{"compound": "Ni₄Zr₃Ge₂Si₂", "space_group": "Immm", "method": "PET-OMat-S (machine-learned potential)", "B_0 [GPa]": 154}
{"compound": "RhSn4", "space_group": "I41/acd", "system": "(001) surface, 11.6 Å film", "method": "HSE06 hybrid DFT", "vacuum work function [eV]": 4.43}
{"compound": "CrSeBr", "space_group": "P3m1", "system": "nanosheet, 2-layer", "method": "rVV10", "mean distance to the closest neighbouring atom [Å]": 2.555, "distance between the outermost atomic planes [Å]": 9.138, "average layer-to-layer distance [Å]": 6.160}
{"compound": "Bi₂STeI₂", "space_group": "Pm", "method": "TASK", "directional harmonic mean hole mass ⟨1/m_h*⟩⁻¹ [m0]": 1.588}
{"compound": "SiC₂N₄", "space_group": "Pn-3m", "system": "Co_C, 1 out of 16", "method": "r2SCAN meta-GGA", "remark": "doubtful", "substitution energy [eV]": 4.57}
{"compound": "In₃Se", "space_group": "R-3m", "system": "(10-10) facet, 5.7 Å thick layer", "method": "DFT (PBEsol)", "vacuum work function [eV]": 4.01}
{"compound": "CdK₂GeSe₄", "space_group": "I-4", "system": "(100) facet, 3.8 Å thick layer", "method": "HISS", "VBM depth below vacuum [eV]": 6.01}
{"compound": "Pd₇SiAl₈", "space_group": "Fd-3m", "system": "dopants far apart", "method": "DFT (PBEsol)", "D(E) averaged from about 0.4 eV below to about 0.4 eV above E_F [states/eV per atom]": 0.275}
{"compound": "GaB₂As₂Sb", "space_group": "Cm", "system": "v_As⁰, supercell size: 30 atoms", "method": "HSE06 hybrid DFT", "remark": "doubtful: a label or description may not fit the structure that was computed", "D(E) averaged from about 0.4 eV below to about 0.4 eV above E_F [states/eV per atom]": 0.132}
{"compound": "Zn₂PdNi₃La₄", "space_group": "Cm", "method": "DFT (PBEsol)", "theoretical density [g cm⁻³]": 7.963, "mean distance to the closest neighbouring atom [Å]": 2.696, "cell parameter a [Å]": 7.019, "cell parameter along the b axis [Å]": 8.433, "lattice parameter c [Å]": 6.991, "interaxial angle β in the conventional cell [degrees]": 102.4}
{"compound": "MgFeF4", "space_group": "C2/c", "system": "(001) surface, 7.1 Å film", "method": "PBEsol+DMFT", "largest local d moment surviving at long times in the paramagnet [Bohr magnetons]": 3.924, "max. d-shell μ_inst [Bohr magnetons]": 3.934}
{"compound": "Cu₂Ru₃TaTi₄", "space_group": "Cm", "system": "Ta_Ti⁰ (site 4 of 4), supercell size: 30 atoms, reference: pure elements", "method": "r2SCAN meta-GGA", "formation energy E_f [eV]": 0.76}
{"compound": "LaTiO3", "space_group": "R-3c", "system": "N substituting for O, 1 in 18", "method": "r2SCAN meta-GGA", "substitution energy [eV]": 2.14}
{"compound": "Ba₂GeP₂", "space_group": "P2₁/c", "system": "In_Ge, 1 out of 8", "method": "r2SCAN+D3(BJ)", "remark": "doubtful: it includes the strain energy of another functional's geometry", "substitution energy [eV]": 0.57}
{"compound": "NbInO₄", "space_group": "P2/c", "system": "Ag_In, dopant: Ag, 25%", "method": "PBEsol+SOC", "remark": "doubtful: the cells may be in different spin or electronic states, so their differences needn't come from the stated change", "total spin moment m_s of the cell [Bohr magnetons]": 1.984}
{"compound": "B1 TaC", "system": "Cu_Ta, 1 out of 16", "method": "DFT (PBEsol)", "D(E) averaged from about 0.4 eV below to about 0.4 eV above E_F [states/eV per atom]": 0.333}